According to r²SCAN, the Σ21 (4-21)[11-2] symmetric tilt grain boundary in fcc Ag has a min. Ag-Ag interatomic distance, d_min of 2.65 angstrom.